DFT results

Si(110):H (1 H per top Si), etch step (*Si)(*SiH)2SiH + F2(g) → (*Si)(*SiH)2SiF + HF(g) (F2 replacing H), 1.25 nm² surface cell
functional: r2SCAN+rVV10
change in supercell dipole along the outward surface normal, from the pre-reaction surface to the post-reaction surface free of gaseous products: -0.10 e Å